DFT results

When the gas-phase dissociative electron attachment e⁻ + InMeCl2 → InCl2⁻ + CH3 is calculated with r2SCAN-D4//ωB97X-D3(BJ) (remark: not checked against measurements), the thermochemical threshold energy at 0 K is -0.80 eV.

We ran r2SCAN-D4//ωB97X-D3(BJ) on the gas-phase dissociative ionization e⁻ + GeClBr → GeCl⁺ + Br + 2 e⁻ (remark: not checked against measurements) and found that its thermochemical threshold energy at 0 K is 11.04 eV.